First-principles data

According to r2SCAN+U, alpha-VO(SO₄) (remark: the magnetic order is undecided) has a net magnetization of 0.14 μ_B/atom.
At the HSE06 level, orthorhombic Sn₁₃O₂₄(SO₄)₂ (space group Cmmm, #65) shows a net magnetization of 0.00 μ_B/atom.
At the r2SCAN+rVV10 level, rhombohedral perovskite BiAlO₃ shows a net magnetization of 0.00 μ_B/atom.
At the HSE06 level, TlHgF3 (space group Pnma) shows a net magnetization of 0.00 μ_B/atom.
At the HSE06 level, Li12UMo5O24 (space group P1) shows a net magnetization of 0.00 μ_B/atom.
According to r2SCAN, hexagonal Ho₂Zn₆Si₃ (space group P6̄2m, #189) (remark: 4f moments left out) has a net magnetization of 0.00 μ_B/atom.
According to r2SCAN+rVV10, tetragonal Sc₁₅N₁₇ (space group P4/nmm, #129) has a net magnetization of 0.00 μ_B/atom.
According to r2SCAN, cubic Ti₁₆Ru₁₅Cu (space group Fm3̄m, #225) has a net magnetization of 0.00 μ_B/atom.
According to r2SCAN, orthorhombic Ta₃Co₂Ir₉Cd₄ (space group Cmmm, #65) has a net magnetization of 0.00 μ_B/atom.
According to r2SCAN+rVV10, tetragonal Ba₂La₈Al₂O₃Te₂ (space group I4/mmm, #139) (remark: the magnetic order is undecided) has a net magnetization of 0.04 μ_B/atom.
According to r2SCAN, tetragonal Co₂Pd₂Pt (space group P4/mmm, #123) has a net magnetization of 1.04 μ_B/atom.
According to r2SCAN, orthorhombic K₂TiN₂ (space group Ibam, #72) has a net magnetization of 0.00 μ_B/atom.
At the r2SCAN+rVV10 level, orthorhombic Rb₂LuScO₄ (space group Pmma, #51) shows a net magnetization of 0.00 μ_B/atom.
At the r2SCAN level, Sc4V6C9 (space group P2/m) shows a net magnetization of 0.00 μ_B/atom.
At the r2SCAN level, triclinic BaSr₂Ge₃O₉ (space group P1̄, #2) shows a net magnetization of 0.00 μ_B/atom.
According to r2SCAN, NaMgScMoO6 (space group C2) has a net magnetization of 0.00 μ_B/atom.
According to r2SCAN+rVV10, orthorhombic CsAg₂I₃ (space group Cmcm, #63) has a net magnetization of 0.00 μ_B/atom.
According to r2SCAN+rVV10, orthorhombic PoO(TeO₃) (space group P2₁2₁2₁, #19) has a net magnetization of 0.00 μ_B/atom.
According to r2SCAN+rVV10, CoAsS (space group P213) has a net magnetization of 0.00 μ_B/atom.
At the r2SCAN level, monoclinic BaThCuZnSi₂ (space group P2₁/m, #11) shows a net magnetization of 0.00 μ_B/atom.
At the r2SCAN+rVV10 level, trigonal CaInSn₂N₂ (space group P3̄m1, #164) shows a net magnetization of 0.00 μ_B/atom.
According to HSE06, tetragonal Li₂CaZrF₈ (space group I4̄m2, #119) has a net magnetization of 0.00 μ_B/atom.
According to r2SCAN, rhombohedral ScZr₂NbC₂N₂ (space group R3̄m, #166) has a net magnetization of 0.00 μ_B/atom.
At the r2SCAN level, Ru2Ir3B3 (space group Amm2) shows a net magnetization of 0.00 μ_B/atom.
At the r2SCAN level, triclinic Li₁₈Cd₁₁Sn₉AsHS₃₉ (space group P1, #1) shows a net magnetization of 0.00 μ_B/atom.
According to r2SCAN, MoInB (space group Cmmm) has a net magnetization of 0.00 μ_B/atom.
At the r2SCAN level, tetragonal Ti₂OsIr₂Ge₂ (space group I4̄2d, #122) shows a net magnetization of 0.00 μ_B/atom.
According to r2SCAN, rhombohedral MgB₂O₄ (space group R3̄, #148) has a net magnetization of 0.00 μ_B/atom.
At the r2SCAN level, cubic MgNi₂Bi (space group Fm3̄m, #225) shows a net magnetization of 0.00 μ_B/atom.
According to r2SCAN+rVV10, In4SnS8 (space group R3m) has a net magnetization of 0.00 μ_B/atom.
According to r2SCAN, monoclinic Na₂Zr₉O₆N₆ (space group C2/m, #12) has a net magnetization of 0.00 μ_B/atom.
According to r2SCAN, Y2ZrN3 (space group I4/mmm) has a net magnetization of 0.00 μ_B/atom.